Computed values

Compound; Space group; Theory; Shear modulus μ [GPa]; Elastic modulus (E) [GPa]; experiment
Sc2Co3Ga; P63/mmc, hexagonal; r²SCAN; 49; 130; -
Ca5Al2As6; Pbam, orthorhombic; r2SCAN+rVV10; 39; 96; -
Bi9VO16; P4/n, tetragonal; r²SCAN; 30; 75; -
Mg15V2O18; C2, monoclinic; r2SCAN+U; 128; 304; -
Gd3TiO6; Ia-3, cubic; r²SCAN; 55; 148; -
HfTiC; F-43m, cubic; r²SCAN; 80.1; 203; -
NaBa2Sr2SiS4; P-4, tetragonal; r²SCAN; 23; 58; -
CaIrGe; P4/nmm, tetragonal; r²SCAN; 51; 127; -
W2ReC3; P-62m, hexagonal; r²SCAN; 304; 734; -
Zr4Sb3; I-43d; r2SCAN+rVV10; 61; 156; -
Cu2Ta3S6; P63/mmc, hexagonal; r²SCAN; 56; 145; -
RbPb2BiSe4; R-3m, rhombohedral; r²SCAN; 21; 53; -
ScFeGa5; P4/mmm; r²SCAN; 55; 137; -
Re10OsC3N2; P-6m2, hexagonal; r²SCAN; 249; 625; -
ordered Cs0.5Rb0.5SnP; P3m1, trigonal; r²SCAN; 19; 47; -
Cu2Ta4O11; P-1, triclinic; r²SCAN; 93; 241; -
BaLaAu2Zn; Pmmn, orthorhombic; r²SCAN; 10; 29; -
ZnS; Pa-3, cubic; r²SCAN; 42; 107; "ZnS (phase not stated): Young's modulus 74.5 GPa (FLIR grade); ZnS (sphalerite, F-43m): shear modulus 31.5 GPa (298 K)"
Hf2ZrOs3Ir3Al3; P3m1; r²SCAN; 132; 335; -
TiFeOs2Al2; Cmmm, orthorhombic; r²SCAN; 106; 271; -
LaYPb6; Fm-3m, cubic; r²SCAN; 16; 43; -
Hf7N8; P-1, triclinic; r²SCAN; 170; 415; -
BeZrI6; Cm, monoclinic; r²SCAN; 6; 15; -
PbI2; Cccm, orthorhombic; r2SCAN+rVV10; 8; 21; PbI2 (CdI2 type, P-3m1): shear modulus 6.59 GPa (298 K, Hill average of single-crystal elastic constants, Brillouin scattering)